[DFT-r2SCAN] amorphous form of InGaZnO4, O atom (neighbours Zn at 1.93 Å (which has 4 O), Ga at 1.95 Å (4 O), Zn at 2.11 Å (5 O), In at 2.22 Å (6 O); 3.79 Å from the defect) at interstitial H (charge -1; as H on metal; nearest metals Ga at 1.9 Å, In at 1.9 Å, Ga at 3.2 Å, Ga at 3.2 Å and Ga at 3.4 Å) (remark: not checked against measurements; a learned potential made the glass; usually not the lowest form at this charge; includes a lasting rearrangement of the glass; without the cell's charged background, about 0.2 eV higher per unit of positive charge; with the core hole its sign may differ): initial-state O 1s binding-energy shift (relative to its element's mean in the defect-free film) = -0.45 eV, initial-state O 1s binding-energy shift (relative to the same atom without the defect) = -0.66 eV